Computed values

According to PBE+D3(BJ), a neutral Cd-on-Zn antisite in Cd3ZnS4 (P1) (32-atom cell, from the pure elements) has an E_f of 0.26 eV.
At the MACE-MPA-0 (machine-learned potential) level, a neutral Ga vacancy in GaAs (R-3m) (28-atom cell, As-rich) shows an E_f of 1.22 eV.
According to r2SCAN, a neutral vacancy on the Pt sublattice in NiPtSi2 (Pmn2_1) (32-atom simulation cell, with respect to the elemental phases) (remark: doubtful: it includes the strain energy of another functional's geometry) has an E_f of 2.44 eV.
At the PET-OMAD-S (machine-learned potential) level, a neutral S-on-Se antisite defect in Sn3S2Se (P-3m1) (24-atom simulation cell, with respect to the elemental phases) shows an E_f of -0.01 eV.
According to MACE-MPA-0 (machine-learned potential), a neutral vacancy on the Mg sublattice in ordered Mg0.25Zn0.75S (P3m1) (32-atom simulation cell, with respect to the elemental phases) has an E_f of 5.01 eV.
According to PBE, a neutral Ni vacancy in CoNiCu4 (R-3m) (24-atom cell, from the pure elements) has an E_f of 0.06 eV.
According to LDA, a neutral Ti-on-Hf antisite defect in TiHfS2Se2 (P2/m) (24-atom simulation cell, with respect to the elemental phases) (remark: doubtful: it includes the strain energy of another functional's geometry) has an E_f of 0.78 eV.
According to PBE+D3(BJ), a neutral W vacancy in WMoS3Se (P3m1) (24-atom cell, from the pure elements) has an E_f of 6.37 eV.
According to rVV10, a neutral Sc-on-Y antisite (site 3 of 4) in Y9Sc2InN12 (C2/m) (24-atom cell, from the pure elements) (remark: doubtful: it includes the strain energy of another functional's geometry) has an E_f of -0.13 eV.
At the LDA level, a neutral vacancy on the O sublattice (3-fold site) in Be3SrO4 (P-62c) (48-atom simulation cell, with respect to the elemental phases) (remark: doubtful: it includes the strain energy of another functional's geometry) shows an E_f of 7.84 eV.
At the PET-OMAD-S (machine-learned potential) level, a neutral vacancy on the Si sublattice (site 2 of 8) in ordered Ge0.2Si0.8 (R3m) (supercell of 40 atoms, under germanium-rich conditions) shows an E_f of 3.01 eV.
According to PBEsol, a neutral vacancy on the B sublattice (site 2 of 2) in CoMnB2 (I-4m2) (32-atom simulation cell, with respect to the elemental phases) has an E_f of 2.03 eV.
At the PET-MAD-S 1.6 (machine-learned potential) level, a neutral vacancy on the Se sublattice (site 5 of 5) in Pt3TeSe5 (P3m1) (36-atom simulation cell, with respect to the elemental phases) (remark: doubtful: it includes the strain energy of another functional's geometry) shows an E_f of 2.00 eV.
According to MACE-MPA-0 (machine-learned potential), a neutral Si-on-Co antisite defect in B20 CoSi (P2_13) (supercell of 32 atoms, under cobalt-rich conditions) has an E_f of 4.51 eV.
At the PBE level, a neutral vacancy on the Ga sublattice (site 2 of 2) in ordered In0.6Ga0.4As (Cm) (30-atom simulation cell, with respect to the elemental phases) shows an E_f of 3.14 eV.
At the PBE level, a neutral Ge vacancy in Ge3Si3N8 (P-6) (42-atom cell, from the pure elements) (remark: doubtful: it includes the strain energy of another functional's geometry) shows an E_f of 8.66 eV.
At the MACE-MPA-0 (machine-learned potential) level, a neutral In-on-Ga antisite defect (site 3 of 3) in AlGa3In4N8 (P3m1) (48-atom simulation cell, with respect to the elemental phases) shows an E_f of 0.86 eV.
According to r2SCAN+rVV10, neutral H at an interstitial site in ordered Ge0.5Si2.5C (Amm2) (32-atom simulation cell, with respect to the elemental phases) (remark: doubtful: it includes the strain energy of another functional's geometry) has an E_f of 1.08 eV.
At the PBE level, a neutral vacancy on the O sublattice (site 3 of 4) in SnPbO2 (I-4m2) (32-atom simulation cell, with respect to the elemental phases) (remark: doubtful: it includes the strain energy of another functional's geometry) shows an E_f of 3.52 eV.
According to PBEsol, a neutral vacancy on the Al sublattice (site 2 of 3) in ordered Ga0.5Al0.5P (P3m1) (36-atom simulation cell, with respect to the elemental phases) has an E_f of 4.91 eV.
At the SevenNet-0 (machine-learned potential) level, a neutral Ba vacancy in cubic BaF2 (Fm-3m) (24-atom cell, F-rich) shows an E_f of 0.72 eV.
At the PBE+D3(BJ) level, a neutral Ga-on-P antisite defect in cubic GaP (supercell of 32 atoms, under phosphorus-rich conditions) (remark: doubtful: it includes the strain energy of another functional's geometry) shows an E_f of 3.55 eV.
According to PBEsol, a neutral vacancy on the vanadium sublattice (site 2 of 2) in V3NbO8 (Cmmm) (24-atom simulation cell, with respect to the elemental phases) has an E_f of 4.60 eV.
At the PBEsol level, a neutral B vacancy (site 3 of 4) in B12AsP (R3m) (56-atom cell, from the pure elements) shows an E_f of 5.05 eV.